DFT results

We ran DFT (PBEsol) on the (100) surface of Hf2Nb3C2N3 (C2/m) (4.6 Å film) and found that its surface energy is 4.0 J/m².
When orthorhombic AsGa2InN2(010) surface (Imm2) (7.3 Å thin film) is calculated with DFT (PBEsol), the surface energy is 0.8 J/m².
We ran PET-OMat-S (machine-learned potential) on tetragonal CaMgP4Si2(100) surface (I-4) (6.3 Å thin film) and found that its surface energy is 0.8 J/m².
We ran DFT-LDA on hexagonal Ag2AuPt(11-20) surface (P-6m2) (4.2 Å thin film) (remark: doubtful: it includes the strain energy of another functional's geometry) and found that its surface energy is 2.0 J/m².
When monoclinic F4LiMn(010) surface (P21/c) (9.3 Å thin film) is calculated with DFT (PBEsol), the surface energy is 0.3 J/m².
We ran PET-OMAD-S (machine-learned potential) on orthorhombic Ga2NP(110) surface (Pmc21) (9.1 Å thin film) and found that its surface energy is 0.8 J/m².
When rhombohedral Co7Pt6(10-11) surface (R-3m) (8.1 Å thin film) is calculated with r2SCAN meta-GGA, the surface energy is 1.9 J/m².
We ran PET-OMat-S (machine-learned potential) on orthorhombic CoH3Sc(100) surface (Cmcm) (3.4 Å thin film) and found that its surface energy is 1.2 J/m².
When the (100) surface of CaRh2GeP (I4mm) (4.0 Å film) is calculated with r2SCAN+D3(BJ), the surface energy is 1.7 J/m².
We ran HSE06 hybrid DFT on the (110) surface of W8Mo (I4/mmm) (6.7 Å film) (remark: doubtful: it includes the strain energy of another functional's geometry) and found that its surface energy is 3.9 J/m².
When tetragonal Al3PdSr(100) surface (I4mm) (13.0 Å thin film) is calculated with optB88-vdW (remark: doubtful: it includes the strain energy of another functional's geometry), the surface energy is 1.1 J/m².
We ran PET-OMat-S (machine-learned potential) on rhombohedral Mo2Ta2W3(10-11) surface (R-3m) (11.4 Å thin film) and found that its surface energy is 3.2 J/m².
We ran MS-PBEl on the (110) surface of Al2GeTe (I-42d) (19.0 Å film) (remark: doubtful: it includes the strain energy of another functional's geometry) and found that its surface energy is 0.6 J/m².
When the (0001) surface of TaAlSi (P3212) (11.2 Å film) is calculated with HSE06 hybrid DFT (remark: doubtful: it includes the strain energy of another functional's geometry), the surface energy is 2.2 J/m².
When the (001) surface of Y3Cu2Zn4 (C2/m) (7.6 Å film) is calculated with r2SCAN meta-GGA, the surface energy is 1.2 J/m².
We ran HSE06 hybrid DFT on orthorhombic Ag2IrZn8(010) surface (Immm) (10.1 Å thin film) (remark: doubtful: it includes the strain energy of another functional's geometry) and found that its surface energy is 1.0 J/m².
We ran HISS on tetragonal CuMo(110) surface (P4/mmm) (9.1 Å thin film) (remark: doubtful: it includes the strain energy of another functional's geometry) and found that its surface energy is 2.5 J/m².
We ran vdW-DF-cx on monoclinic Bi2ClS4Sc(010) surface (C2/m) (7.8 Å thin film) (remark: doubtful: it includes the strain energy of another functional's geometry) and found that its surface energy is 0.7 J/m².
When monoclinic AcCFN2(010) surface (P21/m) (10.3 Å thin film) is calculated with r2SCAN meta-GGA, the surface energy is 0.8 J/m².
When the (100) surface of Fr2MoOCl5 (I4mm) (7.3 Å film) is calculated with r2SCAN meta-GGA, the surface energy is 0.1 J/m².
When the (10-10) surface of BaCuO2 (P3121) (16.3 Å film) is calculated with OFR2 (remark: doubtful: it includes the strain energy of another functional's geometry), the surface energy is 0.7 J/m².
When orthorhombic Al4TaTi(010) surface (Cmcm) (18.2 Å thin film) is calculated with r2SCAN meta-GGA, the surface energy is 1.9 J/m².
We ran DFT (PBEsol) on monoclinic FeSbSe(001) surface (P21/c) (11.3 Å thin film) (remark: doubtful) and found that its surface energy is 1.1 J/m².
We ran HSE06 hybrid DFT on orthorhombic La3Pd(100) surface (Pnma) (3.6 Å thin film) (remark: doubtful: it includes the strain energy of another functional's geometry) and found that its surface energy is 1.0 J/m².
When orthorhombic I3K2Na(100) surface (Immm) (7.2 Å thin film) is calculated with PET-OMat-S (machine-learned potential), the surface energy is 0.2 J/m².
When CsCl-type CoSc(110) surface (6.5 Å thin film) is calculated with PBEsol+SOC (remark: doubtful: it includes the strain energy of another functional's geometry), the surface energy is 2.0 J/m².
When tetragonal Ir2Sc3Zn(101) surface (P4/mmm) (9.1 Å thin film) is calculated with MACE-MPA-0 (machine-learned potential), the surface energy is 1.8 J/m².
When hexagonal As2Cr3Fe3Ge(10-10) surface (P-62m) (20.4 Å thin film) is calculated with HISS (remark: doubtful: it includes the strain energy of another functional's geometry), the surface energy is -0.2 J/m².
We ran optB88-vdW on cubic Br6Cs2Tc(110) surface (Fm-3m) (11.1 Å thin film) (remark: doubtful: it includes the strain energy of another functional's geometry) and found that its surface energy is 0.3 J/m².
When the (11-20) surface of BaCu2Al (R-3m) (12.8 Å film) is calculated with r2SCAN meta-GGA, the surface energy is 0.9 J/m².
When monoclinic As4Ga4InN(010) surface (Cm) (5.9 Å thin film) is calculated with r2SCAN meta-GGA, the surface energy is 0.6 J/m².
When orthorhombic C2Nb2Zr(100) surface (Immm) (4.8 Å thin film) is calculated with DFT (PBEsol), the surface energy is 3.4 J/m².